Compound & Space group & Case & Theory & Quadrupole coupling eQVzz/h of ²⁷Al [MHz] & Net spin on the atom (in its Voronoi cell) [electrons] \\
\hline
wurtzite AlN & - & substitutional Pt impurity at the Al site, charge -1, spin 1, about Cs symmetry, nucleus: Al with 4 N at 1.82 to 1.90 Å, 3.04 Å from the atom with the most spin, mean of 2 alike & r2SCAN on HSE06 geometries & -4.99 & 0.013 \\
α-Al$_{2}$O$_{3}$ & R$\bar{3}$c & substitutional Ca impurity at the Al site, charge +1, spin 1, about C1 symmetry, nucleus: Al with 6 O at 1.80 to 2.16 Å, 2.16 Å from the atom with the most spin & r2SCAN on HSE06 geometries & -6.40 & -0.005 \\